First-principles data

gaseous Hf(MeCp)2Me(OMe), name: methoxo(methyl)bis(methylcyclopentadienyl)hafnium by binary-encounter-Bethe (BEB) theory on G0W0 levels//ωB97X-D3(BJ) (remark: not checked against measurements) → peak electron-impact TICS 43.8 Å², electron energy at the peak of the ionisation cross section 72 eV
the gas-phase dissociative electron attachment e⁻ + Cu(thd)2 → Cu(thd)⁻ + thd, thd: 2,2,6,6-tetramethyl-3,5-heptanedionato by PBE0-D3(BJ)//ωB97X-D3(BJ) (remark: not checked against measurements) → thermodynamic energy threshold E_thr at 0 K 2.86 eV
F-43m GaSb containing 5.5×10²⁰ cm⁻³ of P_Sb defects (3.12% of Sb sites), periodic dopant array, charge state q = 0, cell fixed to the undoped r2SCAN+rVV10 lattice, no SOC by r²SCAN (remark: the same calculation in HSE06 missed its lab check; other states lie between the host-like edges) → calculated E_g(doped) − E_g(undoped), taken between host-like band edges -0.054 eV
amorphous Ga-Zn oxide (Ga:Zn = 1:5), O atom (bonded to 4 Zn at 1.94 to 2.16 Å), defect-free, quenched sample 7 by r²SCAN (remark: such values missed their lab check; a learned potential made the glass) → electric quadrupole coupling constant C_Q of the O-17 nucleus 2.55 MHz, EFG asymmetry parameter η 0.49